{"formula": "Y3RhNi", "sg": "P2_1/m", "case": "(010) slab, 7.9 Å slab", "xc": "DFT (r2SCAN)", "work function [eV]": 3.0}
{"formula": "Sc3Pt2Al", "sg": "Immm", "xc": "DFT (r2SCAN)", "formation energy [eV/atom]": -1.1}
{"formula": "Ni2InO4", "sg": "I4_1/amd", "case": "H_O, 1 out of 16", "xc": "DFT (r2SCAN)", "density of states within about 0.4 eV of the Fermi level [states/eV per atom]": 0.302, "spin polarisation near the Fermi level [%]": 97.81, "net spin moment of the cell [μB]": 13, "largest spin moment on one atom [μB]": 1.468}
{"formula": "Y2Ir3GaSi4", "sg": "C222", "case": "Pb_Si (site 3 of 3), 1 out of 12", "xc": "TM", "density of states within about 0.4 eV of the Fermi level [states/eV per atom]": 0.463}